DFT results

[GGA-PBEsol] C2 Nb1 Si1 (space group P63mc): formation energy per atom = 0.1 eV atom⁻¹
[PBE+D3(BJ)] silicon(IV) oxide (SiO2) (space group C2): formation energy per atom = -2.7 eV atom⁻¹ [experimental value: SiO2 (phase not stated): formation enthalpy -217.5 kcal/mol (298 K, rotating bomb calorimetry)]
[GGA-PBEsol] C3 Hf1 Si3 Sn1 (space group Cm): formation energy per atom = 0.2 eV atom⁻¹
[GGA-PBEsol] Dion–Jacobson layered perovskite CsLaNb2O7 (remark: doubtful: it includes the strain energy of another functional's geometry): formation energy per atom = -3.0 eV atom⁻¹
[DFT-LDA] Al3 Co1 Cu1 Ni1 (space group Amm2): formation energy per atom = -0.5 eV atom⁻¹
[GGA-PBEsol] As3 K5 Sr2 (space group I4/mmm) (remark: doubtful: it includes the strain energy of another functional's geometry): formation energy per atom = -0.7 eV atom⁻¹
[PBE+D3(BJ)] Al1 Sn1 (space group P-6m2): formation energy per atom = 0.2 eV atom⁻¹
[WC] ordered ZnIn0.5Al1.5O4 (space group R-3m) (remark: doubtful: it includes the strain energy of another functional's geometry): formation energy per atom = -2.4 eV atom⁻¹
[GGA-PBEsol] ordered AlP0.5As0.5 (space group R3m): formation energy per atom = -0.5 eV atom⁻¹
[LAK] As3 Cl3 Cs4 (space group Cm) (remark: doubtful: it includes the strain energy of another functional's geometry): formation energy per atom = -1.3 eV atom⁻¹
[SevenNet-l3i5 (machine-learned potential)] Ca1 O6 Sn1 Zr2 (space group P4/mmm): formation energy per atom = -2.7 eV atom⁻¹
[r²SCAN] ordered Sc0.5Al0.5N (space group Pna21): formation energy per atom = -1.8 eV atom⁻¹
[r²SCAN] Hf1 Na1 O6 Sc1 Ti1 (space group F-43m): formation energy per atom = -3.0 eV atom⁻¹
[GGA-PBE] Y4Pd4InBi (space group P4/m): formation energy per atom = -0.9 eV atom⁻¹
[r²SCAN] RhCuAl2 (space group C2/m): formation energy per atom = -0.5 eV atom⁻¹
[GGA-PBEsol] GaBAsSb (space group P3m1): formation energy per atom = 0.2 eV atom⁻¹
[r²SCAN] Ge2 Si2 V1 W1 (space group P4mm): formation energy per atom = -0.1 eV atom⁻¹
[GGA-PBEsol] As4 B1 Nb1 Zn2 (space group I-4): formation energy per atom = 0.1 eV atom⁻¹
[DFT-LDA] Ni1 O8 Sn1 Ta2 (space group C2/m): formation energy per atom = -2.3 eV atom⁻¹
[MACE-MPA-0 (machine-learned potential)] Al2Rh (space group P4/mmm): formation energy per atom = -0.7 eV atom⁻¹
[SevenNet-l3i5 (machine-learned potential)] ordered NbAs0.25P0.75 (space group Pmm2): formation energy per atom = -0.9 eV atom⁻¹
[GGA-PBEsol] C3 Si5 (space group Cm): formation energy per atom = 0.2 eV atom⁻¹
[GGA-PBEsol] ordered InCaAs0.5Sb0.5 (space group P4mm): formation energy per atom = -0.6 eV atom⁻¹
[PET-MAD-S 1.6+D3(BJ) (machine-learned potential)] bismuth(III) fluoride (BiF3) (space group Fm-3m): formation energy per atom = -2.5 eV atom⁻¹ [experimental value: formation enthalpy -2.34 eV/atom (cubic)]
[GGA-PBEsol] Cr3SnO8 (space group C2/m): formation energy per atom = -1.9 eV atom⁻¹
[PET-OMAD-S (machine-learned potential)] LuCu6Al6 (space group Immm): formation energy per atom = -0.3 eV atom⁻¹
[revPBE+D3(BJ)] elpasolite Rb2NaAlF6: formation energy per atom = -3.2 eV atom⁻¹
[DFT-LDA] Ag1 Cu1 S3 Zr1 (space group Cmcm) (remark: doubtful: it includes the strain energy of another functional's geometry): formation energy per atom = -0.9 eV atom⁻¹
[SevenNet-l3i5 (machine-learned potential)] Sr2AlTaO6 (space group P4/mmm): formation energy per atom = -3.0 eV atom⁻¹
[GGA-PBEsol] Hg5 Mg1 S3 Se3 (space group P3m1): formation energy per atom = -0.4 eV atom⁻¹
[LAK] ordered KI0.5Br0.5 (space group P4/mmm): formation energy per atom = -2.0 eV atom⁻¹
[GGA-PBE] BNT (NaBiTi2O6) (space group P4mm) (remark: doubtful: it relaxed to a cell whose proportions differ from the given one's by over 8%): formation energy per atom = -2.4 eV atom⁻¹